First-principles data

compound & system & method & remark & result \\
\hline
bare W(110) surface & tris(methylcyclopentadienyl)yttrium adsorbed on a full inhibitor layer of (dimethylamino)trimethylsilane (bound by SiMe3(NMe2) → SiC5H14N* + ½ H2; 2.0 per nm²), surface cell area 1.48 nm², p = 10 Pa & transition-state theory on rev-vdW-DF2//r2SCAN+rVV10 & not checked against measurements; with estimated vibrations & log10 of the equilibrium fractional coverage by the intact molecule, ignoring reactions (250 °C) -7.6 \\
bare Cu(111) surface & reaction [C4H9S]* + Ru(chd)(CO)3 → [C4H9S]Ru(chd)(CO)2* + CO (Ru(chd)(CO)3 = tricarbonyl(1,3-cyclohexadiene)ruthenium) at a full inhibitor layer of butanethiol (bound by BuSH → C4H9S* + ½ H2; 6.1 per nm²), less one molecule per cell,, surface cell area 1.48 nm², p = 10 Pa & transition-state theory on r2SCAN+rVV10 & not checked against measurements; from a constrained structure, not a true saddle; the final products' energy is unknown; with estimated vibrations & log10 of the net rate per site in s⁻¹, ignoring competing reactions (150 °C) -32.5; log10 of the net rate per site in s⁻¹, ignoring competing reactions (250 °C) -26.6; log10 of the net rate per site in s⁻¹, ignoring competing reactions (350 °C) -22.6 \\
bare Ru(0001) surface & bis(cyclopentadienyl)dimethylhafnium adsorbed on a full inhibitor layer of butanal (bound by butanal → C4H7O* + ½ H2; 3.8 per nm²), 1.57 nm² of surface per supercell & r2SCAN+rVV10 & not checked against measurements & molecular adsorption energy (negative if bound) -0.72 eV \\
a-HfO2 slab with 6.7 surface OH per nm² & reaction [C6H5FN]* + HfCl4 → Cl* + [C6H5FN]HfCl3 at a full inhibitor layer of FC6H4NH2 (bound by FC6H4NH2 + OH* → C6H5NF* + H2O; 3.3 per nm²), less one molecule per cell,, 1.19 nm² of surface per supercell & optB88-vdW//r2SCAN+rVV10 & not checked against measurements; in the adsorbed product the ligand only bridges to the surface; one patch of a glass that a learned potential made & reaction energy (from the separated reactants to the adsorbed products) -1.60 eV \\
amorphous SiO2 with 4.1 F per nm² & reaction RuCp2 → Ru(C5H5)* + C5H5* (opening one of the surface's Si-O bonds; RuCp2 = bis(cyclopentadienyl)ruthenium), 1.45 nm² cell & rev-vdW-DF2//r2SCAN+rVV10 & r2SCAN+rVV10 missed its lab check on barriers; one patch of a glass that a learned potential made; the slab has a lower form & activation barrier (from the adsorbed state) 3.38 eV; transition-state energy (relative to the separated reactants) 2.84 eV \\
clean (100) surface of TiN & H2 adsorbed on a full inhibitor layer of CF3COOH (bound by CF3COOH → C2O2F3* + ½ H2; 5.6 per nm²), 1.78 nm² of surface per supercell & r2SCAN+rVV10 & - & change in the cell's dipole moment on adsorption (positive if its positive end points outward) 0.00 e Å; change in work function on adsorption 0.00 eV; zero-point correction to the adsorption energy 0.02 eV; harmonic entropy of adsorption (250 °C, 1 bar) -40 J/(mol K) \\
a-Si3N4 with 4.3 NH2/nm² and 4.3 NH/nm² & reaction NH2* + ethanedithiol → C2H5S2* + NH3 (ethanedithiol = 1,2-ethanedithiol), surface cell area 1.16 nm², p = 10 Pa & transition-state theory on rev-vdW-DF2//r2SCAN+rVV10 & not checked against measurements; its edge-sharing tetrahedra may be unusually reactive; one patch of a glass that a learned potential made; the slab has a lower form & Arrhenius activation energy of desorption of the gaseous product (250 °C) 0.38 eV; log10 of the rate constant of desorption of the gaseous product in s⁻¹ (250 °C) 11.1 \\
amorphous Al2O3 with 7.2 × 10¹⁴ F atoms/cm² & reaction Ru(tmm)(CO)3 → Ru(tmm)(CO)2* + CO (Ru(tmm)(CO)3 = tricarbonyl(trimethylenemethane)ruthenium) at a full inhibitor layer of (dimethylamino)trimethylsilane (bound by SiMe3(NMe2) → SiMe3(NMe2)*; 0.9 per nm²), 1.11 nm² of surface per supercell & rev-vdW-DF2//r2SCAN+rVV10 & not checked against measurements; one patch of a glass that a learned potential made; the slab has a lower form & transition-state energy (relative to the separated reactants) 1.12 eV; activation barrier (from the adsorbed state) 1.85 eV; shift of the transition-state energy by the inhibitor (inhibited less uninhibited surface, each at its best site) 0.43 eV; reaction energy (from the separated reactants to the adsorbed products) 1.00 eV; reaction energy (from the separated reactants to the separated products) 1.19 eV \\